At the ωB97X-D3(BJ) level, gaseous MoO2EtCl⁺ (doublet, cation of: chloro(ethyl)dioxomolybdenum) shows a spin population (Hirshfeld) of the ethyl fragment of 0.72 and a Hirshfeld spin density on Cl of 0.01.